Simulation summary

formula  symmetry  case  method  remark  result
BAs (space group F-43m) doped with 5.7×10²⁰ cm⁻³ Si occupying 1.56% of the B sublattice  -  neutral dopants on a regular lattice, r2SCAN cell of the dopant-free crystal, SOC off  TASK on r2SCAN geometries  the same calculation in HSE06 missed its lab check  calculated energy gap change of the dopant-free host with an equal number of excess electrons in a homogeneous neutralizing background -0.010 eV; optical effective mass of the undoped host with the same number of electrons added in a jellium background 0.312 m₀; unscreened ω$_{p}$ of the jellium-compensated pristine host at equal electron concentration 1.59 eV
tantalum monophosphide  I4$_{1}$md  suspended (001)-oriented film, 0.57 nm in thickness,, asymmetric slab of 4 atomic layers, ordered F adlayer (9 atoms/nm²) on the Ta-terminated top surface, 300 K, transport along the lower-conductivity in-plane <100> direction  RPBE on rescaled r2SCAN geometries  not checked against measurements; for the clean film: functionals differ widely on its moments  ballistic conductance normalized to the clean-film value in the same crystallographic direction 0.495